First-principles data

Calculations on the (010) facet of Ag2GeSTe2 [Cmc2_1] (10.9 Å film) with HSE12s yield an ionisation energy of 5.63 eV.

With hybrid DFT (HSE06), we obtain for the (100) facet of K3NiO2 [P4_2/mnm] (12.0 Å film) an ionisation energy of 2.44 eV.